Computed values

polar Pca2₁ ZrO2 containing Gd on 6.25% of cation sites together with compensating O-site vacancies on 1.56% of O sites, (001) film at +3% biaxial strain, one quasi-random Zr30Gd2O63 cell, lowest unconstrained path found for polarization reversal in 32 formula units by PBEsol (remark: not checked against measurements; the path passes a structure below both polar states) -> polarisation switching barrier 3.7 meV per formula unit
Pca2₁ ZrO2 with Sc on 6.25% and Nb on 6.25% of the cation sites, stress-free, one quasi-random Zr28Sc2Nb2O64 cell, lowest unconstrained path found for polarization reversal in 32 formula units by r²SCAN+rVV10 (remark: not checked against measurements; its saddle is one of uniform reversal) -> polarisation switching barrier 38.8 meV per formula unit